Calculated properties

RPBE//rev-vdW-DF2 gives HCO on the (100) surface of iridium (remark: the same calculation in rev-vdW-DF2 missed its lab check) a formation energy (against CH4(g), H2O(g) and H2(g)) of 1.52 eV.

optB88-vdW//rev-vdW-DF2 gives SiH3 adsorbed on I-precovered Mo(110) with 6.2 I atoms per nm² (1.12 nm² cell) (remark: the same calculation in rev-vdW-DF2 missed its lab check on clean surfaces; an adsorbed state may be short-lived) a formation energy (against SiH4(g) and H2(g)) of -0.70 eV and a change in adsorption energy from the clean surface (positive if weaker) of 1.25 eV.

hybrid DFT (HSE06) predicts that interstitial C near the interface of Al2O3 on 4H-SiC(0001) (1.1 Å into the amorphous Al2O3 from interface 1, the Si face, (0001), of 4H-SiC against Al2O3, bonded to 1 Al + 2 O at charge +2, bonded to 3 Al + 1 O at charge -2, Fermi level at the VBM of 4H-SiC, against graphite) (remark: one site in one model; its depth differs with its charge; not checked against measurements) has a formation energy (charge -1) of 6.84 eV.

HISS gives V_Si near the interface of HfO2/SiO2 on Si0.5Ge0.5(001) strained to Si (7.4 Å into the Si0.5Ge0.5 from interface 1, the upper (001) face of Si0.5Ge0.5 against SiO2, at a site bonded to 4 Si, Fermi level at the VBM of Si0.5Ge0.5, against Si) (remark: one site in one model; a nearby site is lower; a lower state of another sort isn't counted; not converged with the cell's size; not checked against measurements) a formation energy (charge -1) of 4.78 eV.

r2SCAN+rVV10//rev-vdW-DF2 gives CH3N(CH)CH2 adsorbed on Al-terminated NiAl(100) (remark: the same calculation in rev-vdW-DF2 missed its lab check) a formation energy (against CH4(g), NH3(g) and H2(g)) of 1.91 eV.

optB88-vdW//rev-vdW-DF2 gives Ru(cymene) adsorbed on Ru(10-15) precovered with 8.9 O per nm² (1.69 nm² cell, cymene: p-cymene) (remark: the same calculation in rev-vdW-DF2 missed its lab check on clean surfaces; the layer has a lower arrangement that the search missed; the search may have missed a lower arrangement of the layer) a formation energy (against Ru(s), CH4(g) and H2(g)) of 5.93 eV.

HISS predicts that C interstitial (C_i) near the interface, nitrided SiO2 on 4H-SiC polar faces (0.6 Å into the amorphous SiO2 from interface 2, the C face, (000-1), of 4H-SiC against nitrided SiO2, bonded to 2 C at charge +2, bonded to 1 C + 3 Si at charge -2, Fermi level at the VBM of 4H-SiC, against graphite) (remark: one site in one model; its depth differs with its charge; not checked against measurements) has a formation energy (charge -2) of 10.20 eV.

HISS predicts that Zn-on-Hf substitutional defect near the amorphous HfO2/amorphous In3GaZn2O8 heterointerface (2.0 Å into the amorphous HfO2 from interface 1, at a site bonded to 8 O, Fermi level at the VBM of amorphous In3GaZn2O8, against hcp Zn and hcp Hf) (remark: one site in one model; not converged with the cell's size; a hybrid's energy for a metal is a doubtful reference; not checked against measurements) has a formation energy (charge +2) of 5.76 eV.

optB88-vdW//rev-vdW-DF2 gives COOH adsorbed on Rh(211) with a precoverage of 2.8 CH2CHCH2 nm⁻² (1.07 nm² cell) (remark: the same calculation in rev-vdW-DF2 missed its lab check on clean surfaces) a formation energy (against H2O(g), CH4(g) and H2(g)) of 1.05 eV and a change in adsorption energy from the clean surface (positive if weaker) of 0.16 eV.

rev-vdW-DF2 gives SiHI2 adsorbed on Si-terminated NiSi2(111) precovered with 6.1 I per nm² (1.15 nm² cell) (remark: this method missed its lab check on clean surfaces) a formation energy (against HI(g), SiH4(g) and H2(g)) of -1.55 eV and a change in adsorption energy from the clean surface (positive if weaker) of 0.93 eV.

DD-PBE0 predicts that substitutional Cl on the O site in amorphous In-Zn-O (In:Zn = 2:1) (at an O site originally bonded to Zn at 1.87 Å, In at 2.04 Å, Zn at 2.05 Å, Fermi level at the conduction band minimum, against ½Cl2 and ½O2) (remark: a learned potential made the glass; not checked against measurements; one site in one model; includes a lasting rearrangement of the glass) has a formation energy (charge +1) of 0.39 eV.

hybrid DFT (HSE06) gives interstitial Cl near the a-SiO2/a-InGaZnO4 interface (0.1 Å into the amorphous InGaZnO4 from interface 2, bonded to 1 O at charge +1, bonded to 1 In + 1 Si at charge -1, Fermi level at the VBM of amorphous InGaZnO4, against Cl2 molecules) (remark: one site in one model; not checked against measurements) a formation energy (charge +1) of -0.23 eV, a formation energy (charge 0) of 1.74 eV and a formation energy (charge -1) of 2.72 eV.

RPBE//rev-vdW-DF2 predicts that SiH2I adsorbed on Si-terminated PtSi(011) (axes b < a < c) precovered with 4.4 PF3 per nm² (1.58 nm² cell) (remark: the same calculation in rev-vdW-DF2 missed its lab check on clean surfaces; the surface itself rearranges; the layer rearranges into a higher form than its reference, and a lower one may exist; an adsorbed state may be short-lived; the layer has a lower arrangement that the search missed; the search may have missed a lower arrangement of the layer) has a formation energy (against SiH4(g), HI(g) and H2(g)) of -0.03 eV and a change in adsorption energy from the clean surface (positive if weaker) of 1.19 eV.

rev-vdW-DF2 predicts that SiH3SiH2SiH2 on MnP-type RhSi(011) (axes b < a < c), Si termination, precovered with 12.6 Si per nm² (1.58 nm² cell) (remark: this method missed its lab check on clean surfaces; the search may have missed a lower arrangement of the layer) has a formation energy (against SiH4(g) and H2(g)) of -0.83 eV and a change in adsorption energy from the clean surface (positive if weaker) of 1.02 eV.

DD-PBE0 gives interstitial O in a non-crystalline In-Ga-Zn mixed oxide (In:Ga:Zn = 1:4:1 by moles of metal) (at a site where it rests at charge 0 as a peroxide ion, with O bonded to Ga at 1.94 Å, In at 2.22 Å, and O bonded to Ga at 1.93 Å, Ga at 2.27 Å, Fermi level at the conduction band minimum, against ½O2) (remark: a learned potential made the glass; not checked against measurements, and a related check on crystals missed; one site in one model) a formation energy (charge 0) of 1.29 eV and a formation energy (charge -2) of -3.10 eV.

r2SCAN+rVV10//rev-vdW-DF2 gives NH adsorbed on Al-terminated Ni2Al3(10-11) (remark: the same calculation in rev-vdW-DF2 missed its lab check) a formation energy (against NH3(g) and H2(g)) of -1.33 eV.

HISS gives interstitial O near the interface of HfO2 on Si(001) (0.7 Å into the Si from interface 1, the upper (001) face of Si against HfO2, bonded to 2 Si at charge 0, bonded to 1 Hf + 2 Si at charge -2, Fermi level at the VBM of Si, against O2 molecules) (remark: one site in one model; not converged with the cell's size; not checked against measurements) a formation energy (charge -1) of -1.44 eV.

optB88-vdW//rev-vdW-DF2 gives additional N atom adsorbed on the Si-terminated (111) surface of CoSi2 carrying 9.9 preadsorbed N per nm² (1.12 nm² cell) (remark: the same calculation in rev-vdW-DF2 missed its lab check on clean surfaces; the surface itself rearranges; the layer rearranges into a higher form than its reference, and a lower one may exist; may include a further rebuilding of the surface) a formation energy (against NH3(g) and H2(g)) of 0.12 eV and a change in adsorption energy from the clean surface (positive if weaker) of -1.03 eV.

r2SCAN+rVV10//rev-vdW-DF2 predicts that CH3NC on nickel-terminated δ-Ni2Si(100) (axes b < a < c) with a pre-existing silicon coverage of 15.3 atoms per nm² (1.05 nm² cell) (remark: the same calculation in rev-vdW-DF2 missed its lab check on clean surfaces) has a formation energy (against CH4(g), NH3(g) and H2(g)) of 3.07 eV and a change in adsorption energy from the clean surface (positive if weaker) of 0.40 eV.

DFT (r2SCAN) gives interstitial H near the interface of amorphous Al2O3 on amorphous Si3N4 (4.0 Å into the amorphous Si3N4 from interface 2, bonded to 1 N at charge +1, bonded to 1 N at charge -1, Fermi level at the VBM of amorphous Si3N4, against H2 molecules) (remark: one site in one model; the H stays a proton, with its electrons on the stack's own atoms; not checked against measurements) a formation energy (charge 0) of 2.00 eV and a formation energy (charge -1) of 1.88 eV.

hybrid DFT (HSE06) predicts that a V_Si defect in the near-interface region of SiO2-on-Si0.75Ge0.25(110) with Si0.75Ge0.25 pseudomorphically strained to Si (8.5 Å into the Si0.75Ge0.25 from interface 2, at a site bonded to 1 Ge + 3 Si, Fermi level at the VBM of Si0.75Ge0.25, against Si) (remark: one site in one model; not checked against measurements) has a formation energy (charge -1) of 4.14 eV.

RPBE//rev-vdW-DF2 predicts that AlBrI adsorbed on Al-terminated D023-ZrAl3(110) (remark: the same calculation in rev-vdW-DF2 missed its lab check) has a formation energy (against Al(s), HBr(g), HI(g) and H2(g)) of -2.94 eV.

HISS predicts that oxygen vacancy near the HfO2/GaAs(110) interface (3.2 Å into the amorphous HfO2 from interface 1, the upper (110) face of GaAs against HfO2, at a site bonded to 4 Hf, Fermi level at the VBM of GaAs, against O2 molecules) (remark: one site in one model; not checked against measurements) has a formation energy (charge +1) of 6.07 eV and a formation energy (charge 0) of 6.69 eV.

DFT (r2SCAN) gives an O vacancy near the interface of SiO2 on Si(111) (2.2 Å into the amorphous SiO2 from interface 2, at a site bonded to 2 Si, Fermi level at the VBM of Si, against O2 molecules) (remark: one site in one model; the carrier is trapped on other atoms nearby; its rebonding leaves an atom further out short of a bond; not checked against measurements) a formation energy (charge +1) of 6.35 eV.